Simulation summary

According to PBEsol, SrZnF5 [C2/c, #15] has a mean density of states in a window of roughly ±0.4 eV centred on EF of 0.774 states/eV per atom, a VRH shear modulus G of 19.76 GPa, a Hill-averaged Young's modulus of 53.57 GPa, a Poisson's ratio from the Hill-averaged bulk and shear moduli of 0.355, a vL (polycrystal) of 4.855 km/s and an aggregate shear-wave velocity VS of 2.299 km/s.
At the HLE17 level, In2B6N5P3 [P3m1, #156] shows a mean density of states in a window of roughly ±0.4 eV centred on EF of 0.053 states/eV per atom.
At the r²SCAN+rVV10 level, HgPb3Sn2Te6 [C2/m, #12] shows a mean density of states in a window of roughly ±0.4 eV centred on EF of 0.247 states/eV per atom.
According to rSCAN, Pt4Al3Ga [Im-3m] has a mean density of states in a window of roughly ±0.4 eV centred on EF of 0.323 states/eV per atom.
At the AM05 level, NbTi5C6 [P-3m1, #164] shows a mean density of states in a window of roughly ±0.4 eV centred on EF of 0.227 states/eV per atom.
According to HSE03, TiWGe2Si2 [F222, #22] has a mean density of states in a window of roughly ±0.4 eV centred on EF of 0.254 states/eV per atom.
According to LDA, Ta2NbAl9 [Fmmm, #69] has a mean density of states in a window of roughly ±0.4 eV centred on EF of 0.185 states/eV per atom.
At the LDA level, FeIr3 [P4/mmm, #123] ((001)-plane biaxial strain: +2.25%, cell clamped out of plane) shows a mean density of states in a window of roughly ±0.4 eV centred on EF of 1.188 states/eV per atom and a largest on-site spin moment of 2.150 μB.
According to PBEsol+D3(BJ), Ca6MgCd3Ga2 [I4mm, #107] has a mean density of states in a window of roughly ±0.4 eV centred on EF of 0.626 states/eV per atom.
At the r2SCAN level, Ba2Zn4Al2SiGe [Amm2, #38] shows a mean density of states in a window of roughly ±0.4 eV centred on EF of 0.316 states/eV per atom, a highest phonon frequency at q = 0 for the cell used in the calculation of 320.9 cm^-1 and an enthalpy of mixing ΔH_mix from the I4mm end members BaZn2AlGe and BaZn2AlSi of -1.271 meV per atom.
According to rMS-RPBEl, Sc6Bi2SbS3 [C2/m] (+1.6% uniaxial strain along [010]) has a mean density of states in a window of roughly ±0.4 eV centred on EF of 0.480 states/eV per atom, a strain energy per atom of 1.827 meV per atom and a stress along the uniaxial loading direction (positive for tension) of 1.628 GPa.
According to PBEsol, TaV2C3 [P4/nmm, #129] has a mean density of states in a window of roughly ±0.4 eV centred on EF of 0.514 states/eV per atom, a VRH shear modulus G of 216.2 GPa, a Hill-averaged Young's modulus of 530.3 GPa, a C11 of 604.8 GPa, a C12 of 228.5 GPa and a C13 of 142.5 GPa.
At the PBEsol level, LuOs2Si2 [I4/mmm, #139] shows a mean density of states in a window of roughly ±0.4 eV centred on EF of 0.573 states/eV per atom and a highest phonon frequency at q = 0 for the cell used in the calculation of 473.6 cm^-1.
At the PBEsol level, NiS2 [Pa-3, #205] (at the lattice parameters of AgS2) shows a mean density of states in a window of roughly ±0.4 eV centred on EF of 0.797 states/eV per atom, a spin polarisation near the Fermi level of -21.33 % and a largest on-site spin moment of 0.768 μB. Experimentally, unstrained NiS2 (phase not stated) has an ordered moment of 1.17 μB (for Ni, composite of two coexisting orderings, below weak-ferromagnetic Curie point, non-unique structure model, neutron diffraction).
At the LDA level, InGa5Te4 [Cm, #8] shows a mean density of states in a window of roughly ±0.4 eV centred on EF of 0.317 states/eV per atom and an enthalpy of mixing ΔH_mix from the R-3m end members In3Te2 and Ga3Te2 of 5.328 meV per atom.
According to r2SCAN, In4Al2N5As [P3m1] has a mean density of states in a window of roughly ±0.4 eV centred on EF of 0.050 states/eV per atom.
At the PBEsol level, V3Si5Ge [C2, #5] shows a mean density of states in a window of roughly ±0.4 eV centred on EF of 0.476 states/eV per atom, a VRH shear modulus G of 150.2 GPa, a Hill-averaged Young's modulus of 353.0 GPa, a highest phonon frequency at q = 0 for the cell used in the calculation of 424.8 cm^-1, an enthalpy of mixing ΔH_mix from the P6222 end members VGe2 and VSi2 of 15.30 meV per atom and a Poisson's ratio from the Hill-averaged bulk and shear moduli of 0.175.
According to r²SCAN+rVV10, Ti4SnS5Se5 [P3m1] has a mean density of states in a window of roughly ±0.4 eV centred on EF of 0.263 states/eV per atom.
At the r2SCAN level, Zr3Sn [Pm-3m, #221] shows a mean density of states in a window of roughly ±0.4 eV centred on EF of 1.122 states/eV per atom and a highest phonon frequency at q = 0 for the cell used in the calculation of 199.2 cm^-1.
According to optB88-vdW, Sn7Ge6PbSi2 [Pm] has a mean density of states in a window of roughly ±0.4 eV centred on EF of 0.113 states/eV per atom.
At the PBEsol level, Zr5TiO6 [P-6, #174] shows a mean density of states in a window of roughly ±0.4 eV centred on EF of 0.158 states/eV per atom, a VRH shear modulus G of 122.9 GPa, a Hill-averaged Young's modulus of 309.6 GPa, a highest phonon frequency at q = 0 for the cell used in the calculation of 554.5 cm^-1, an enthalpy of mixing ΔH_mix from the P-62m end members TiO and ZrO of 21.46 meV per atom and a Poisson's ratio from the Hill-averaged bulk and shear moduli of 0.260.
At the TM level, Fe3GaSi2 [P6/mmm, #191] (-0.8% isotropic strain within the (0001) plane) shows a mean density of states in a window of roughly ±0.4 eV centred on EF of 0.425 states/eV per atom and a largest on-site spin moment of 1.631 μB.
According to r2SCAN, Hf3Rh6Zn2Ga [Immm] (at 15 GPa) has a mean density of states in a window of roughly ±0.4 eV centred on EF of 0.394 states/eV per atom.
According to PBEsol, W3Zn2CdIn6 [Fmmm, #69] has a mean density of states in a window of roughly ±0.4 eV centred on EF of 0.296 states/eV per atom, a VRH shear modulus G of 73.65 GPa, a Hill-averaged Young's modulus of 186.2 GPa, a Poisson's ratio from the Hill-averaged bulk and shear moduli of 0.264, a vL (polycrystal) of 4.497 km/s and an aggregate shear-wave velocity VS of 2.546 km/s.
At the vdW-DF-cx level, Au2Ca2BiSb [P-4m2] shows a mean density of states in a window of roughly ±0.4 eV centred on EF of 0.102 states/eV per atom and an enthalpy of mixing ΔH_mix from the F-43m end members AuCaBi and AuCaSb of 2.167 meV per atom.
At the PBEsol level, Co6Zn3Si2Ge [Cmmm, #65] shows a mean density of states in a window of roughly ±0.4 eV centred on EF of 0.549 states/eV per atom.
At the WC level, Y2AlSi2 [C2/m, #12] shows a mean density of states in a window of roughly ±0.4 eV centred on EF of 0.480 states/eV per atom.
According to TM, TiCu3 [P4/mmm, #123] (remark: doubtful) has a mean density of states in a window of roughly ±0.4 eV centred on EF of 1.278 states/eV per atom, a spin polarisation near the Fermi level of 16.73 % and a largest on-site spin moment of 0.568 μB.
At the WC level, BaPdGe3 [Fmm2, #42] shows a mean density of states in a window of roughly ±0.4 eV centred on EF of 0.342 states/eV per atom.
At the MS2 level, Co3RhSi8 [P422, #89] shows a mean density of states in a window of roughly ±0.4 eV centred on EF of 0.317 states/eV per atom.
According to rVV10, Hg3Sb2AsP3 [P31m] has a mean density of states in a window of roughly ±0.4 eV centred on EF of 0.157 states/eV per atom, a VRH shear modulus G of 8.44 GPa, a Hill-averaged Young's modulus of 22.44 GPa, a highest phonon frequency at q = 0 for the cell used in the calculation of 351.9 cm^-1, an enthalpy of mixing ΔH_mix from the P3m1 end members HgAsP and HgSbP of 3.816 meV per atom and a Poisson's ratio from the Hill-averaged bulk and shear moduli of 0.329.
At the HISS level, Co4NiPtGa6 [I4/mmm, #139] (at 15 gigapascals) shows a mean density of states in a window of roughly ±0.4 eV centred on EF of 0.166 states/eV per atom.